Calculated properties

HSE06 hybrid DFT gives a (100)-oriented KMnCl3 surface [P4/mbm] (10.3 Å slab) (remark: not the ground state) a maximum local spin moment of 4.603 μ_B.
HSE06 hybrid DFT predicts that Ca2RuSi2 [C2/m] (remark: doubtful: it includes the strain energy of another functional's geometry) has a formation enthalpy of -0.60 eV/atom.
HSE06 hybrid DFT predicts that Mg5Zn [R32] has a theoretical energy gap of 0.00 eV.
r2SCAN meta-GGA gives the point defect Ge_As (next to 2 Bi and 4 Sb) in BiSbAs2 [Pm] (sublattice concentration 1/16) a substitution energy E_sub of 0.42 eV.
SevenNet-l3i5 (machine-learned potential) predicts that Co3Cu3Ni2 [P2/m] has a bulk modulus K of 193 GPa.
AM05 predicts that MgRuO4 [P2/c] has a mean atomic volume of 10.8 A^3/atom.
HSE06 hybrid DFT gives the point defect V_S^0 in Zr4InC2S [P-6m2] (32-atom simulation cell) a density of states within about 0.4 eV of the Fermi energy of 0.226 states/eV per atom.
DFT (PBEsol) gives In2PSb [P21/m] a density of states within about 0.2 eV of the Fermi energy of 0.374 states/eV per atom.
PET-MAD-S 1.6 (machine-learned potential) predicts that a (11-20)-oriented SrAgCu2 surface [R3m] (8.6 Å slab) has a surface energy σ of 0.92 J/m².
DFT (PBEsol) predicts that the point defect Li_Pd in Mg3PtPd2 [P4/mmm] (5.56% Li doping) has a density of states within about 0.4 eV of the Fermi energy of 0.267 states/eV per atom.
MACE-MPA-0 (machine-learned potential) predicts that MgNiSn2 [Cmmm] (remark: without LO-TO splitting) has a top zone-centre optical mode of 251 cm^-1.
DFT (PBEsol) predicts that the point defect V_Mg^0 in Mg2Pt5Cu [I4/mmm] (vs. pure elements, 32 atoms/cell) has an energy of formation of 3.38 eV.